Meep, on r2SCAN run on AlSe8Ta4 (space group F-43m) finished: dense-line contrast of the mask = 94.4 %, mask-induced best-focus difference between two pitches = 5.0 nm
linear response in LDA run on BHPd3 (space group R3c) finished: max. Stoner factor = 0.26
r2SCAN+U run on FeMoO3 (space group R3c) finished: E_form = -1.80 eV atom⁻¹
r2SCAN+rVV10 run on BeSiN2 (beryllium silicon nitride) (space group P-42c) finished: net spin moment = 0.00 Bohr magnetons per atom